DFT results

We ran RPBE on diffusion of the N vacancy along the Σ5 (310)[001] symmetric tilt grain boundary in rock-salt TiN (remark: not checked against measurements) and found that its migration activation energy E_a,m parallel to [001] is 2.14 eV, its migration activation energy E_a,m parallel to [1-30] is 2.26 eV, its migration barrier along the easiest direction, referenced to bulk is -1.19 eV and its migration barrier in the easiest direction minus the bulk's, plus the segregation energy is -1.48 eV. When H interstitial in amorphous In-Si-Zn-O (In:Si:Zn = 3:1:2) (number of atoms: 145, sample index: 1) is calculated with DFT (r2SCAN) (remark: a learned potential made the glass; not checked against measurements), the mean energy over all O sites relative to the most stable form found, charge +1 is 0.99 eV and the spread (standard deviation) of the site energies over all O sites, charge state +1 is 0.48 eV. When a surface Hf atom (bonded to 7 O; 1.8 Å below the adsorbate-free surface's top heavy atom) beside intact adsorbed AlMeCl2 on hydroxylated monoclinic HfO2(-111) surface (2.3 terminal OH/nm², 2.3 bridging OH/nm²) (adsorbed at a surface density of 0.76 × 10¹⁴ per cm²) is calculated with r²SCAN+rVV10 (remark: a bond of the surface opens), the shortest Hf-O bond distance is 2.08 Å and the d_max(Hf–O) is 2.35 Å. We ran PBEsol on r²SCAN geometries on an additional molybdenum atom in the amorphous WO3 matrix (defect charge +6, E_F at mid-gap, mean over cells (lowest-energy site in each)) (remark: not checked against measurements; a learned potential made the glass; the glass settled further in some cells) and found that its E_sol vs. bulk Mo is -7.04 eV and its solution energy with a gas-phase Mo atom as reference is -14.16 eV. When Sn-doped GaP (F-43m, 3.9×10²⁰ cm⁻³, 1.56% of Ga sites substituted) (neutral dopants in a periodic supercell, undoped r2SCAN lattice parameters, without SOC) is calculated with DFT (r2SCAN) (remark: the same calculation in HSE06 missed its lab check), the optical effective mass of the undoped host in the rigid-band approximation at the same electron concentration is 0.396 m_e and the unscreened free-carrier plasma energy from rigid filling of the undoped host's conduction bands to the same electron concentration is 1.16 eV. We ran DFT (r2SCAN) on V on Si's site at the C core of the Lomer edge dislocation in SiC [F-43m] (Burgers vector 1/2⟨110⟩, line along ⟨110⟩, glide plane (001), core structure: 5/7 ring, one defect per 12.3 Å of line) (remark: the crystal between the cell's cores is strongly sheared) and found that its nearest-neighbour distance of V in the bulk, charge state +1 is 1.92 Å and its Löwdin partial charge of V in the bulk for the +1 charge state is 1.18 e. We ran HSE06 ΔSCF on r²SCAN geometries on the Zr–H complex (Zr_La–H_i) in hexagonal La2O3 (charge 0, on the O site with 4 La at 2.37 to 2.45 Å, atom: O with 1 Zr at 2.20 Å and 5 La at 2.62 to 3.24 Å, 2.2 Å from the defect) (remark: such values missed their lab check) and found that its O 1s BE shift referenced to the same crystallographic site in the pristine host is 0.46 eV and its O 1s core-level binding energy shift relative to the average over O sites in the perfect crystal is 0.20 eV. When the reaction Ru(acac)2(CO)2* → Ru(acac)(CO)2* + acac* on Al-terminated RuAl(100) precovered with 2.5 CH3 per nm² (1.61 nm² cell, acac: acetylacetonate) is calculated with harmonic transition-state theory on RPBE//rev-vdW-DF2 (remark: may be too fast, as any rise to the separated fragments isn't counted), the log10 of the rate constant of the forward reaction in s⁻¹ at 200 °C is 4.0, the log10 of the rate constant of the forward reaction in s⁻¹ at 300 °C is 5.8 and the log10 of the rate constant of the forward reaction in s⁻¹ at 400 °C is 7.0.